Computed values

With HSE06 on r2SCAN geometries, we obtain for a Zn atom (bonded to 4 O; 3.55 Å from the defect) at an O vacancy (charge 0; the missing O was bonded to 4 Zn; nearest metals Zn at 1.5 Å, Zn at 1.8 Å, Zn at 1.9 Å, Zn at 2.5 Å and Zn at 3.3 Å) in gallium zinc oxide (amorphous, 1 Ga per 5 Zn) (remark: such values missed their lab check; a learned potential made the glass) a ⁶⁷Zn quadrupolar coupling constant C_Q of 16.8 MHz.
Calculations on diffusion of the interstitial N along the Σ5 (310)[001] symmetric tilt grain boundary in fluorite NiSi2 with DFT-r2SCAN (remark: not checked against measurements) yield an E_segr vs the same defect in bulk NiSi2 (<0 = bound) of -1.96 eV.
Calculations on the band of the umbrella of CH3 bonded to O (3 modes per cell) at the reacting site after the step O-H* + Si(nPr)(OMe)3 → O-Si(OMe)3* + C3H8 on α-cristobalite SiO2(101) with a single-silanol density of 4.9 nm⁻² (1.6 nm² surface cell) with r2SCAN+rVV10 (remark: such values missed their lab check in r2SCAN+rVV10; the product may have lower forms) yield a harmonic band position averaged over modes with intensities as weights of 1474 cm⁻¹ and a harmonic wavenumber with deuterium substituted for hydrogen of 1105 cm⁻¹.
Calculations on germanium-doped cubic BN (space group F-43m), 6.25% B-site substitution, 5.3×10²¹ cm⁻³ (periodic neutral impurities, r2SCAN lattice of the undoped host, spin-orbit coupling neglected) with TASK on r2SCAN geometries (remark: the same calculation in HSE06 missed its lab check) yield a calculated electron-induced band gap change in the pristine host (jellium model, equal carrier density) of -0.117 eV, an optical effective mass of the undoped host with the same number of electrons added in a jellium background of 0.450 m₀ and a Drude plasma frequency of the pristine host with the same electron concentration and a uniform compensating background of 4.03 eV.
With RPBE, we obtain for O-doped Σ5 (310)[001] symmetric tilt grain boundary of bcc W (solute coverage of one atom per 0.79 nm²) (remark: only its sign in r2SCAN was checked against measurements) a Rice-Wang change in work of separation per solute atom, solute left in its as-cleaved position (negative if embrittling) of -2.88 eV.
With HSE06 on r2SCAN+rVV10 geometries, we obtain for zinc blende Zn0.67Mg0.33O doped with 16.7% Sr on the cation sites (σ = 0, single SQS configuration, Zn24Mg16Sr8O48) (remark: this method missed its lab check) a calculated Eg (counting any defect levels) of 3.40 eV.
Calculations on an adsorbed Cl monomer on ML 1T-SnS2 with r2SCAN+rVV10 yield a minimum adatom–S distance at the TS of the lowest-barrier hop of 2.79 angstrom, a transition-state height above the clean surface's topmost atom, for the lowest-barrier hop of 2.03 angstrom, a Bader charge at the transition state of the lowest-barrier hop of -0.25 e and an absolute Hirshfeld spin moment of the adatom at the saddle point of the easiest hop of 0.60 μ_B.
With HSE06//r2SCAN+rVV10, we obtain for initially bare hexagonal La2O3(0001), after adsorbing 11.6 HCl per nm² (1.20 nm² cell) (remark: a rebuilt layer, which a real surface needn't reach) a modification-induced vacuum level shift, measured against the potential deep inside the slab of 1.27 eV.
With PBEsol on r2SCAN+rVV10 geometries, we obtain for a substrate-free film of 16 cation planes cut parallel to (110) from a halite-type GaN crystal (Fm-3m) (clean slab) (remark: not checked against measurements; the film's outer layers changed phase) a slab energy in excess of the bulk crystal divided by the total area of both surfaces of 0.649 J m-2, an energy relative to bulk wurtzite (P63mc) of 937.0 meV per cation and an absolute vacuum-level difference between the two surfaces of 0.00 eV.
Calculations on a Cr atom (bonded to 6 C) of intact adsorbed Cr(CO)6 on clean (010) face of orthorhombic NiSi (Pnma, shortest axis b) (surface concentration Γ = 0.89 nm⁻²) with RPBE ΔSCF on r2SCAN+rVV10 geometries (remark: its lab check passed, but had no case like this; the thin slab distorts; the surface is metastable, as it has a lower form; its calibration, in a metal, may not carry over; at best metastable, as a reacted form is lower; less sure for a transition metal in a compound) yield a Cr 2p3/2 BE (vs. EF, one-point calibration to experiment) of 574.51 eV.
With transition-state theory on PBEsol, we obtain for a single Mg atom adsorbed at the B step edge (triangular microfacet) of Pt(111) (remark: the same calculation in r2SCAN+rVV10 missed its lab check on barriers) a hop frequency per pathway on the terrace at 25 °C of 2e+10 s⁻¹ and a hop frequency per pathway on the terrace at 100 °C of 5.6e+10 s⁻¹.
Calculations on Bi on Y's site in cubic Y2O3 (Ia-3) (on the Y site with 6 O neighbours at a mean 2.28 Å, net spin 1 μB at charge -1 and 0 μB at charge -2, in a metastable form at charge -1) with DD-r2SCAN (remark: one charge is never the lowest (negative U)) yield a (2-/-) thermodynamic transition level above the valence band edge of 5.15 eV and a (2-/-) thermodynamic transition level below the conduction band edge of 1.67 eV.